Calculated properties

We ran LDA on TiWN2 (space group P3m1) (remark: doubtful: it includes the strain energy of another functional's geometry) and found that its energy relative to the P-6m2 order with 8% unlike pairs is -98.33 meV/atom.
When MoWN2 (space group P-6m2) (P-6m2 order with 25% unlike pairs) is calculated with WC (remark: doubtful: it includes the strain energy of another functional's geometry), the energy relative to the P-6m2 order with 8% unlike pairs is -11.94 meV/atom.